When a (101) slab of IrRhTi4 in P4/mmm, no. 123 (8.7 Å film) is calculated with r2SCAN+SOC, the DOS near EF (about ±0.2 eV) is 0.839 states/eV per atom.
We ran DFT-HSE06 on substitutional scandium on the calcium site (Sc_Ca) (next to 4 Ca and 12 Pt) in Ca3InPt8 in Cm, no. 8 (1 in 9) and found that its DOS near EF (about ±0.4 eV) is 0.388 states/eV per atom.
When Al2Mg6Sr in P4/mmm, no. 123 is calculated with DFT-r2SCAN, the elastic stiffness c33 is 51.53 GPa, the elastic stiffness c44 is 34.40 GPa, the Poisson's ratio νH in the Hill approximation is 0.256, the polycrystalline longitudinal elastic wave velocity vl is 5.768 km/s, the S-wave velocity of the polycrystalline material is 3.303 km/s and the Debye temperature from elastic wave velocities is 377.5 K.
When a (0001) slab of A-type O3Tb2 (5.8 Å film) is calculated with DFT-r2SCAN, the total magnetic moment per atom is 2.40 Bohr magnetons per atom.
We ran DFT-r2SCAN on a (101) slab of Al3Ir2Mn in P4/mmm, no. 123 (11.2 Å film) and found that its work function φ is 4.38 eV.
We ran HISS on Pb3S2Se3Sn2 in R3m, no. 160 and found that its computed largest gap near EF is 0.604 eV and its computed E_LUMO − E_HOMO is 0.604 eV.
When a (110) slab of BaSiSr in F-43m, no. 216 (13.6 Å film) is calculated with DFT-r2SCAN, the ionization potential is 2.63 eV.
We ran PET-OMAD-S (machine-learned potential) on a neutral Pt vacancy in BaPtZn in P63/mmc (24-atom cell, from the pure elements) and found that its formation energy is 1.74 eV.
When substitutional nickel on the cobalt site (Ni_Co) in CoIrMo2 in P4/mmm, no. 123 (1 in 8) is calculated with PET-OMat-S (machine-learned potential), the substitution energy E_sub is -0.01 eV.
We ran DFT-r2SCAN on substitutional cadmium on the indium site (Cd_In) in wurtzite AsIn (1 in 18) (remark: doubtful) and found that its substitution energy E_sub is 0.88 eV.
We ran DFT-r2SCAN on InAl3AsSb3 in Pm and found that its cell length a is 7.522 Å, its b is 4.340 Å and its lattice parameter c is 7.547 Å.
When a two-dimensional crystal of Cl4GeMn in C2/m, no. 12 (1 layer) is calculated with DFT (LDA), the computed bandgap is 1.72 eV.
We ran DFT-PBEsol on a neutral Zr vacancy (8-fold site) in Zr3TiO8 in I-42m (24-atom cell) (remark: doubtful: the cell isn't fully relaxed) and found that its M_tot per cell is 4 Bohr magnetons and its maximum local spin moment is 0.431 Bohr magnetons.
We ran DFT-HSE06 on a (10-10) slab of Al3Cu3Ni2 in P-62m, no. 189 (16.8 Å film) and found that its work function φ is 4.56 eV.
We ran DFT-PBEsol on Er in P63/mmc and found that its DOS near EF (about ±0.2 eV) is 8.189 states/eV per atom, its mean Fermi speed is 0.510 10⁵ m/s, its degree of spin polarisation around EF is -87.55 % and its maximum local spin moment is 2.332 Bohr magnetons. Experiment gives it an ordered moment of 9 μB (hcp, for Er, neutron diffraction).
When CuIr in Fddd, no. 70 is calculated with DFT-r2SCAN, the DOS near EF (about ±0.4 eV) is 0.880 states/eV per atom, the Voigt–Reuss–Hill shear modulus is 91.72 GPa, the VRH Young's modulus is 246.4 GPa, the Poisson's ratio νH in the Hill approximation is 0.343, the polycrystalline longitudinal elastic wave velocity vl is 4.846 km/s and the S-wave velocity of the polycrystalline material is 2.368 km/s.